r2SCAN+rVV10 predicts that a Sb(0001) coating on SiO₂(001) (α-cristobalite type) has an interlayer distance at the interface of 2.70 Å.

r2SCAN+rVV10 predicts that Pb(111) on CaF2(110) (fluorite structure) has an interlayer distance at the interface of 3.00 Å.